Simulation summary

Compound  System  Theory  Remark  ΔE‡ (relative to the separated gas molecule and glass) [eV]  Transition-state energy above the molecule's lowest state beside the bond [eV]
amorphous SiO2  reaction Si-O + HCl → Si-Cl + H-O of one molecule with one Si-O bond, at one 1.63 Å bond picked for a low product, with the attacked Si bonded to 4 O, and the leaving O to 2 Si at an angle of 143° to the bond  rev-vdW-DF2 on r2SCAN+rVV10 geometries  barely checked against measurements; a learned potential made the glass; probably about 0.2 eV too low, to judge by coupled cluster on molecules  0.91  1.34